Computed values

SevenNet-0+D3(BJ) (machine-learned potential) gives HgLi2GeO4 (C222_1) (-1.5% uniaxial strain along [010]) an E_strained − E_unstrained of 0.676 meV per atom and a longitudinal stress in uniaxial tension (+) or compression (−) of -1.117 GPa.
r2SCAN gives BaPCl (Cc) (-1% biaxial strain in the (001) plane) an E_strained − E_unstrained of 1.123 meV per atom and an average of the two in-plane principal stresses (tension taken as positive) of -0.508 GPa.